According to r2SCAN, a Zn atom (bonded to 3 O; 3.89 Å from the defect) at an O vacancy (charge 0; the missing O was bonded to 2 Ga and 1 Zn; nearest metals Ga at 2.1 Å, Ga at 2.4 Å, Zn at 2.6 Å, In at 3.6 Å and In at 3.6 Å) in low-density non-crystalline InGaZnO4 (mass density 4.75 g/cm³) (remark: not checked against measurements; a learned potential made the glass; with the core hole its sign may differ) has an initial-state contribution to the Zn 1s binding energy shift from the average over Zn atoms in the defect-free film of 0.49 eV and an initial-state zinc 1s core-electron binding energy minus that of the same atom without the defect of 0.06 eV.